Calculated properties

cleavage of Si-O in Si(CF3)(OH)2-OSiH3 by H3PO4 in water, Si(CF3)(OH)2-OSiH3 being a cluster model of either a low-k film or a silane monolayer, extra explicit waters: 3, etchant: 1 M, mechanism: associative by LC-ωPBE-D3(BJ)/SMD//B3LYP-D4 (remark: this method missed its lab check) -> Gibbs energy barrier at 25 °C (largest rise from the reactants or any minimum reached first) 51.4 kJ/mol, log10 of the Eyring rate per bond in s⁻¹ (25 °C, 1 mol/L of etchant) 3.8
the aqueous oxidation of the Ge-Ge bond of GeH(OH)2-GeH3 (a cluster model of germanium) by H2O2 with HCl, 3 further explicit waters, etchant at 1 mol/L, its parts already together, multistep oxidation by ωB97M-V/SMD//B3LYP-D4 (remark: this method missed its lab check; B3LYP-D4 and ωB97M-V disagree, so the saddle may be misplaced; probably too high, as this functional overestimates saddles with a long O-O bond; ωB97M-V's barriers for Ge and SiGe are far above those from measured etch rates) -> Gibbs energy barrier at 25 °C (largest rise from the reactants or any minimum reached first) 141.0 kJ/mol, log10 of the Eyring rate per bond in s⁻¹ (25 °C, 1 mol/L of preassociated etchant) -11.9
cleavage of Si(SiH3)F2-H at the Si-H bond by HF2⁻ in the presence of NH4⁺ in aqueous solution, as a model of silicon, 3 more waters included explicitly, 1 mol dm⁻³ etchant with its components already associated, proceeds associatively by DLPNO-CCSD(T)/CBS//B3LYP-D4 plus ωB97M-V/SMD solvation (remark: this method missed its lab check) -> Gibbs energy barrier at 25 °C (largest rise from the reactants or any minimum reached first) 45.2 kJ/mol, log10 of the Eyring rate per bond in s⁻¹ (25 °C, 1 mol/L of preassociated etchant) 4.9
B(OH)2-OSi(OH)3 + F⁻ reaction in water (B-O cleavage, borosilicate glass cluster model), extra explicit waters: 4, etchant: 1 M, mechanism: associative by ωB97M-V/SMD//B3LYP-D4 (remark: this method missed its lab check) -> Gibbs energy barrier at 25 °C (largest rise from the reactants or any minimum reached first) 63.6 kJ/mol, log10 of the Eyring rate per bond in s⁻¹ (25 °C, 1 mol/L of etchant) 1.6, log10 of the second-order Eyring rate constant per bond in L mol⁻¹ s⁻¹ (25 °C, dilute limit) 3.7
the aqueous cleavage of the Ge-Si bond of GeH(OH)2-SiH3 (a cluster model of SiGe) by HF2⁻ with NH4⁺, 3 further explicit waters, etchant at 1 mol/L, its parts already together, an alternative to the lowest path found, associative path by r2SCAN-D4/SMD//B3LYP-D4 (remark: this method missed its lab check; rough, as a constrained structure stands in for a saddle; ωB97M-V's barriers for Ge and SiGe are far above those from measured etch rates) -> Gibbs energy barrier at 25 °C (largest rise from the reactants or any minimum reached first) 145.1 kJ/mol
HF2⁻-mediated Hf–O bond scission in the HfO2 model cluster Hf(OH)3-OHf(OH)3 in water, pathway with the entering group first bound to the metal, at 1 M etchant with 3 more explicit waters by LC-ωPBE-D3(BJ)/SMD//B3LYP-D4 (remark: this method missed its lab check; the metal has fewer neighbors than in many solids, so may react far more easily than its film; the metal may hold too few waters; ωB97M-V's barriers on metals are below measured ones; forms with a further bridge, which can be much lower, were left out) -> Gibbs energy barrier at 25 °C (largest rise from the reactants or any minimum reached first) 62.8 kJ/mol, log10 of the Eyring rate per bond in s⁻¹ (25 °C, 1 mol/L of etchant) 1.8
H3PO4/H3O⁺ etching of the Si–O bond of Si(OH)2–O in the cyclic cluster Si(OH)2O(SiH2O)2 modelling strained SiO2, in aqueous solution, associative alternative to the most favorable pathway found, 1 M etchant as a preformed complex, 3 added explicit waters by PBE0-D3(BJ)/SMD//B3LYP-D4 (remark: this method missed its lab check) -> Gibbs energy barrier at 25 °C (largest rise from the reactants or any minimum reached first) 75.1 kJ/mol
H3PO4-induced splitting of SiF3-OSi(OH)3 (SiO2 model cluster) at its Si–O bond under aqueous conditions, associative alternative to the lowest reaction path identified, at 1 M etchant with 2 more explicit waters by ωB97M-V/C-PCM//B3LYP-D4 (remark: this method missed its lab check) -> Gibbs energy barrier at 25 °C (largest rise from the reactants or any minimum reached first) 67.5 kJ/mol
wet-etch step in which HF, together with HCl, breaks the Si-O bond of Si(OH)F2-OH in water, 3 more waters included explicitly, 1 mol dm⁻³ etchant with its components already associated, proceeds associatively by r2SCAN-D4/SMD//B3LYP-D4 (remark: this method missed its lab check) -> Gibbs energy barrier at 25 °C (largest rise from the reactants or any minimum reached first) 37.4 kJ/mol, log10 of the Eyring rate per bond in s⁻¹ (25 °C, 1 mol/L of preassociated etchant) 6.2
Si–Si bond rupture in aqueous medium with F⁻ as the etching species (silicon represented by the cluster SiF3–SiH2SiH3), associative alternative to the lowest reaction path identified, at 1 M etchant with 3 more explicit waters by PBE0-D3(BJ)/SMD//B3LYP-D4 (remark: this method missed its lab check; rough, as a constrained structure stands in for a saddle) -> Gibbs energy barrier at 25 °C (largest rise from the reactants or any minimum reached first) 76.7 kJ/mol
Si-N bond breaking in silicon nitride (modeled by the cluster Si(NH2)2(OH)-NHSiH3) by an aqueous HF/HOAc etchant, 3 more waters included explicitly, 1 mol dm⁻³ etchant with its components already associated, proceeds associatively by ωB97M-V/C-PCM//B3LYP-D4 (remark: this method missed its lab check; probably overstates the barrier, as another protonated group would leave first; ωB97M-V's Si-N barriers are far below those from measured etch rates) -> Gibbs energy barrier at 25 °C (largest rise from the reactants or any minimum reached first) 35.3 kJ/mol, log10 of the Eyring rate per bond in s⁻¹ (25 °C, 1 mol/L of preassociated etchant) 6.6
the aqueous oxidation of the Si-H bond of Si(OSiH3)2(SiH3)-H (a cluster model of silicon's native oxide) by H2SO5, 3 further explicit waters, etchant at 1 mol/L, its parts already together, an alternative to the lowest path found, one-step oxidation by r2SCAN-D4/SMD//B3LYP-D4 (remark: this method missed its lab check) -> Gibbs energy barrier at 25 °C (largest rise from the reactants or any minimum reached first) 87.6 kJ/mol
HF-induced splitting of YCl2(H2O)-OY(OH)2(H2O) (Y2O3 model cluster) at its Y–O bond under aqueous conditions, pathway with the entering group first bound to the metal, at 1 M etchant with 3 more explicit waters by r2SCAN-D4/SMD//B3LYP-D4 (remark: this method missed its lab check; another path, with a much lower barrier, may be taken instead; the metal has fewer neighbors than in many solids, so may react far more easily than its film; the metal may hold too few waters; ωB97M-V's barriers on metals are below measured ones; forms with a further bridge, which can be much lower, were left out) -> Gibbs energy barrier at 25 °C (largest rise from the reactants or any minimum reached first) 43.6 kJ/mol, log10 of the Eyring rate per bond in s⁻¹ (25 °C, 1 mol/L of etchant) 5.2
Ge–Ge bond rupture on NH2O⁻ attack in aqueous medium (germanium represented by the cluster GeH(OH)2–GeH3), extra explicit waters: 3, etchant: 1 M, mechanism: associative by LC-ωPBE-D3(BJ)/SMD//B3LYP-D4 (remark: this method missed its lab check; ωB97M-V's barriers for Ge and SiGe are far above those from measured etch rates) -> Gibbs energy barrier at 25 °C (largest rise from the reactants or any minimum reached first) 85.8 kJ/mol, log10 of the Eyring rate per bond in s⁻¹ (25 °C, 1 mol/L of etchant) -2.2
Hf-N bond-breaking reaction in wet etching of an oxidized hafnium nitride surface (modeled as the cluster HfF3-NHHf(OH)3) by aqueous HF, pathway with the entering group first bound to the metal, at 1 M etchant with 3 more explicit waters by r2SCAN-D4/SMD//B3LYP-D4 (remark: this method missed its lab check; the metal has fewer neighbors than in many solids, so may react far more easily than its film; the metal may hold too few waters; ωB97M-V's barriers on metals are below measured ones; forms with a further bridge, which can be much lower, were left out) -> Gibbs energy barrier at 25 °C (largest rise from the reactants or any minimum reached first) 64.4 kJ/mol, log10 of the Eyring rate per bond in s⁻¹ (25 °C, 1 mol/L of etchant) 1.5
neutral hydrolysis of the Zr–N bond of ZrF3-NHZr(OH)3 (a model cluster for the oxidized zirconium nitride surface) in water, hydrolyzed in pure water, 3 more waters included explicitly by r2SCAN-D4/SMD//B3LYP-D4 (remark: this method missed its lab check; the metal has fewer neighbors than in many solids, so may react far more easily than its film; the metal may hold too few waters; ωB97M-V's barriers on metals are below measured ones; forms with a further bridge, which can be much lower, were left out) -> Gibbs energy barrier at 25 °C (largest rise from the reactants or any minimum reached first) 54.1 kJ/mol, log10 of the Eyring rate per bond in s⁻¹ (25 °C, in pure water) 3.3